DFT results

Calculations on the reaction Si-O + H2S → Si-SH + H-O of one molecule with one Si-O bond in organosilicate glass (SiCOH) with one methyl group to each Si (modelled as Si22C22O33H66) (at one 1.61 Å bond picked as typical, with the attacked Si bonded to 3 O and 1 C, and the leaving O to 2 Si at an angle of 149° to the bond, with the molecule beside it, before it reacts) with r2SCAN+rVV10 (remark: the glass is a bond-switching model) yield a Bader atomic charge Q of the attacked silicon centre of 3.15 e, an AIM charge on the departing oxygen atom of -1.65 e, a Bader charge on the S atom of the molecule of 0.06 e and an AIM charge on the hydrogen atom being transferred of -0.02 e.
Calculations on the reaction Si-Si + H2S → Si-SH + H-Si of one molecule with one Si-Si bond in amorphous Si40C44H60 (SiC:H, [H] = 42 at.%) (at one 2.31 Å bond picked as typical, with the attacked Si bonded to 1 H, 2 C and 1 Si, and the leaving Si to 2 C and 2 Si at angles of 103°, 113° and 114° to the bond, at the transition state) with r2SCAN+rVV10 (remark: the glass is a bond-switching model; other bonds change too) yield a Bader atomic charge Q of the attacked silicon centre of 2.61 e, an AIM charge on the departing silicon atom of 1.65 e, a Bader charge on the S atom of the molecule of -0.36 e and an AIM charge on the hydrogen atom being transferred of -0.66 e.